Crystal	Symmetry	Case	Functional	Distance between Ge and its nearest neighbor Sb in the -2 charge state [Å]	Ge displacement from the ideal lattice site, charge state -2 [Å]
orthorhombic antimony triselenide	Pnma, orthorhombic	Ge<sub>Se</sub>, Wyckoff position 4c, coordinated by 3 Sb at an average distance of 2.87 Å	r2SCAN+rVV10	2.71	0.23